Simulation summary

## α-In$_2$Se$_3$-type monolayer of In$_2$S$_2$Se (S-In-Se-In-S from the bottom), in a form that is polar, but stacked as AbBaC, on its own relaxed lattice
LDA results
remark: not checked against measurements
energy relative to the polar phase: 5.81 meV per 5-atom cell

## AlGaSeTe$_2$ in a single α-In$_2$Se$_3$-type layer with bottom-up stacking Te, Al, Se, Ga, Te, polar form taken as the one with the 4-coordinated metal below, here a different polar stacking, AbBaC, on its own optimized lattice
r2SCAN results
remark: not checked against measurements; the gap closes away from the polar form, so it's sensitive to the k-mesh; the polar form is unstable
energy relative to the polar phase: 8.74 meV per 5-atom cell

## an α-In2Se3-type monolayer of AlInS3 (S-Al-S-In-S from the bottom), the polar form is the one with its fourfold metal below, in the reversed form with its fourfold metal above, on the polar form's lattice
HSE06 on r²SCAN+rVV10 geometries results
remark: not checked against measurements
energy relative to the polar phase: 226.20 meV per 5-atom cell
electrostatic potential difference (top vacuum minus bottom vacuum): 1.853 V

## α-In$_2$Se$_3$-type monolayer of In$_2$Se$_2$Te (Se-In-Se-In-Te from the bottom), AbCaB form (two octahedral metals, centred middle anion), relaxed in-plane lattice, vs. polar form with the bottom metal fourfold
PBEsol results
remark: not checked against measurements; rough, as the gap is nearly or fully closed; the gap closes away from the polar form, so it's sensitive to the k-mesh
energy relative to the polar phase: 63.71 meV per 5-atom cell